Computed values

Formula, Symmetry, System, lab value, Method, Remark, Energy of formation [eV per atom]
tin dioxide (SnO2), P6_3/mmc, -, "SnO2 (tetragonal, P42/mnm): formation enthalpy -580.7 kJ/mol, or -2.006 eV/atom (298 K)", LDA, -, -1.3
alpha-gallium oxide, R-3c, -, "Ga2O3 (monoclinic, C2/m): formation enthalpy -1089.1 kJ/mol (298 K)", r2SCAN, doubtful: it includes the strain energy of another functional's geometry, -2.1
Ta2O5, Cm, -, Ta2O5 (phase not stated): formation enthalpy -2040 kJ/mol (298 K), LAK, doubtful: it includes the strain energy of another functional's geometry, -3.1
AlCo2O4, Fd-3m, -, -, r2SCAN, doubtful: it includes the strain energy of another functional's geometry, -2.0
ScGaS3, P3m1, "sheet, 1 layer", -, PBE, doubtful: it includes the strain energy of another functional's geometry, -1.3
ordered Zr0.5Ti0.5S2, P2_1/m, -, -, PBEsol, -, -1.4
Co4HfSi4Zr, Cmmm, -, -, LAK, doubtful: it includes the strain energy of another functional's geometry, -0.6
CsRb3Na2O6, Pmm2, -, -, MACE-MPA-0 (machine-learned potential), -, -1.1
WMoGeSi3, Amm2, -, -, LDA, doubtful: it includes the strain energy of another functional's geometry, -0.4
As8PdPt3, R-3, -, -, r2SCAN, -, -0.5
S3Se4TeW4, Pm, -, -, r2SCAN, doubtful: it includes the strain energy of another functional's geometry, -0.6
galena (lead sulfide), -, -, formation enthalpy -100.4 kJ/mol (298 K), PET-MAD-S 1.6 (machine-learned potential), -, -0.7
Ge2Sb2SeTe4, Cm, -, -, r2SCAN, -, -0.1
HfN2W, P-6m2, -, -, PBE, -, -0.9
rock-salt nickel hydride, -, -, formation enthalpy -4.4 kJ/mol, PBE, -, 0.0
As2K4Zn, R-3m, -, -, PBE, -, -0.5